Simulation summary

We ran DFT-r2SCAN on the point defect La_In in ZB InAs (neutral) and found that its La displacement from the ideal lattice site is 0.00 Å.